c-In2O3, missing In atom, on the In site with 6 O neighbours at a mean 2.19 Å, net spin 2 μB at charge +1 and 1 μB at charge 0 / HSE06 (remark: the same atoms are lower as another defect) / offset ΔQ of the potential energy curve minima for charge states +1 and 0: 2.94 amu^½ Å / maximum atomic displacement between charge states +1 and 0: 0.17 Å